formula; system; theory; remark; net Si growth per cycle (100 °C) [atoms/nm²]; net W growth per cycle (100 °C) [atoms/nm²]
thermal ALD of WSi2 on Si-terminated tetragonal WSi2(112) from W(C6H6)2, then SiH3N(CH3)2; doses: 10 Pa for 2 s then 100 Pa for 10 s, with 5 s purges; a mean-field microkinetic model on optB88-vdW//rev-vdW-DF2 (worse than guessing on published processes); "this model missed its lab check; the model has no sink for the precursor's carbon, so any that stays limits growth; saturation is unsure, as dense layers rebuild the surface; no growth of WSi2, with solid SiC favoured; that may be false, as this functional puts deposition too far uphill; the lack of growth may be false, as a ligand can't leave in the model"; 0.00; 0.00